Computed values

crystal  symmetry  case  functional  remark  result
Al5P4Sb  Cm  Ga-for-Al substitution (Ga_Al) (site 5 of 5), sublattice concentration 1/25  r²SCAN  -  energy of substitution 0.25 eV
intermetallic RuNi2Ga3  P4/mmm  (101) face, film 8.4 angstroms in thickness  HISS+SOC  doubtful: it includes the strain energy of another functional's geometry  γ_surf 2.17 J/m²
intermetallic Ti3AgCu4  Pmm2  neutral vacancy on the Ti sublattice (V_Ti) (next to 2 Ag, 7 Cu and 3 Ti), 32-atom simulation cell, with respect to the elemental phases  HSE  doubtful: it includes the strain energy of another functional's geometry  formation energy E_f 1.38 eV
intermetallic Mg14GaSn  Amm2  -  LDA  -  near-Fermi-level density of states (DOS, window half-width ≈ 0.4 eV) 0.337 states/eV per atom
hafnium zirconium tantalum selenide (HfZrTaSe6)  -  neutral Ta on the Hf site (Ta_Hf) in a sheet, simulation box of 36 atoms  GGA-PBEsol  -  near-Fermi-level density of states (DOS, window half-width ≈ 0.4 eV) 0.361 states/eV per atom
tin cadmium mercury sulfide (SnCdHg2S4)  I-4  -  LDA  -  electron band mass 0.34 m_0
Sc2PBi  R3m  neutral vacancy on the Sc sublattice (V_Sc) (site 1 of 2), simulation box of 28 atoms  r²SCAN  -  near-Fermi-level density of states (DOS, window half-width ≈ 0.4 eV) 0.575 states/eV per atom
HgCN2  P21/c  Sb substituting for Hg, 1 in 8  rVV10  -  computed widest gap in the density of states around EF 0.924 eV; computed energy gap between occupied and unoccupied states 0.000 eV